1. low-density a-InGaZnO<sub>4</sub> model with ρ = 5.24 g·cm⁻³, O atom (bonded to 2 Ga and 1 Zn at 1.82 to 1.94 Å), defect-free, melt-quenched sample 8: r2SCAN (remark: such values missed their lab check; a learned potential made the glass) ¹⁷O NMR quadrupolar coupling parameter C_Q 6.11 MHz, EFG asymmetry parameter η 0.12
2. amorphous In-Zn oxide (In:Zn = 2:1), O atom (bonded to 4 In; 3.42 Å from the defect) at an O vacancy (charge +2; the missing O was bonded to 3 In; nearest metals In at 2.2 Å, In at 2.2 Å, In at 2.8 Å, In at 3.3 Å and In at 3.6 Å): LAK on r²SCAN geometries (remark: such values missed their lab check; a learned potential made the glass; includes a lasting rearrangement of the glass) ¹⁷O NMR quadrupolar coupling parameter C_Q -1.81 MHz
3. a-InGaZnO (In:Ga:Zn = 3:1:2), O atom (of a hydroxyl; neighbours Zn at 2.09 Å (which has 4 O), In at 2.20 Å (5 O), In at 2.33 Å (6 O); H at 0.984 Å; 0.98 Å from the defect) at interstitial H (charge -1; as a hydroxyl; nearest metals Zn at 2.3 Å, Zn at 2.5 Å, In at 2.8 Å, In at 2.8 Å and Zn at 2.9 Å): HSE06 on r²SCAN geometries (remark: such values missed their lab check; a learned potential made the glass; it may ionize in a larger cell; metals trap two of the electrons, and in HSE06 such forms are almost never as stable as charge +1) ¹⁷O NMR quadrupolar coupling parameter C_Q -4.93 MHz, EFG asymmetry parameter η 0.20
4. a-Ga<sub>2</sub>O<sub>3</sub>, O atom (bonded to 3 Ga at 1.81 to 1.91 Å), defect-free, melt-quenched sample 3: HSE06 on r²SCAN geometries (remark: such values missed their lab check; a learned potential made the glass) ¹⁷O NMR quadrupolar coupling parameter C_Q 6.18 MHz